Calculated properties

| formula | symmetry | theory | a-axis resistivity at room temperature [μΩ-cm] | resistivity ρ$_{c}$ at room temperature [μΩ-cm] |
|---|---|---|---|---|
| Ag$_{5}$Sr | P6/mmm, No. 191 | DFT-r2SCAN | 11 | 4.8 |